Computed values

crystal  space group  method  lowest Γ-point phonon frequency excluding acoustic modes (imaginary reported as negative) [cm⁻¹]  average ε∞  polarization-averaged long-wavelength refractive index  extraordinary minus ordinary refractive index
TaInO₄  F4̄3m  r2SCAN  16.42  2.199  1.483  0.000